compound & space group & theory & result \\
\hline
orthorhombic SnAl$_{2}$O$_{4}$F$_{2}$ & #62 & DFT-r2SCAN & m$_{e}$*[001] 0.40 m0; effective electron mass in the a direction 0.45 m0; effective electron mass in the b direction 0.50 m0 \\
monoclinic CrCaO$_{2}$Br & #12 & r²SCAN+U & electron effective mass m$_{e}$* at 4° to [101] 2.2 m0; effective electron mass in the b direction 4.8 m0; electron effective mass m$_{e}$* at 10° to [10$\bar{1}$] 28 m0 \\
monoclinic Bi$_{2}$CeK$_{3}$Te$_{6}$ & #12 & r²SCAN+rVV10 & effective electron mass in the a direction 8.1 m0; effective electron mass in the b direction 8.1 m0 \\
tetragonal InSbO$_{4}$ & #109 & DFT-r2SCAN & electron mass m* in the basal (ab) plane 0.25 m0; m$_{e}$*[001] 0.22 m0 \\
orthorhombic NaYB$_{4}$H$_{16}$ & #63 & DFT-r2SCAN & effective electron mass in the a direction 0.99 m0; effective electron mass in the b direction 1.0 m0; m$_{e}$*[001] 3.5 m0 \\
monoclinic Y$_{4}$CaS$_{7}$ & #8 & DFT-r2SCAN & effective electron mass in the b direction 0.36 m0; electron mass 2° off the a-axis 0.77 m0; effective mass of electrons at an angle of 2° to the normal of the ab plane 1.9 m0 \\
C16H11CdIN2O & P-1 & r²SCAN+rVV10 & electron effective mass m$_{e}$* at 15° to [1$\bar{1}$1] 0.91 m0; electron effective mass m$_{e}$* at 12° to [1$\bar{1}$$\bar{1}$] 8.6 m0; electron effective mass m$_{e}$* at 14° to [110] 36 m0 \\
Ac₂ErO₆Sc & No. 14 & DFT-r2SCAN & effective mass of electrons at an angle of 2° to the normal of the ab plane 0.94 m0; effective electron mass in the b direction 1.1 m0; electron mass 2° off the a-axis 2.1 m0 \\
CH3Cl3Sn & Pnma & r²SCAN+rVV10 & effective electron mass in the a direction 0.73 m0; effective electron mass in the b direction 0.73 m0; m$_{e}$*[001] 0.89 m0 \\
orthorhombic HfCuBiS$_{4}$ & #74 & DFT-r2SCAN & effective electron mass in the b direction 0.32 m0; effective electron mass in the a direction 0.40 m0; m$_{e}$*[001] 0.69 m0 \\
triclinic C$_{6}$H$_{24}$F$_{2}$N$_{12}$O$_{10}$P$_{2}$ & #1 & r²SCAN+rVV10 & electron mass 4° off the a-axis 6.8 m0; m$_{e}$* at 5° from c 18 m0 \\
monoclinic Sn$_{2}$BaF$_{6}$ & #15 & DFT-r2SCAN & electron effective mass m$_{e}$* at 5° to [10$\bar{1}$] 1.5 m0; electron effective mass m$_{e}$* at 24° to [101] 2.4 m0; effective electron mass in the b direction 2.9 m0 \\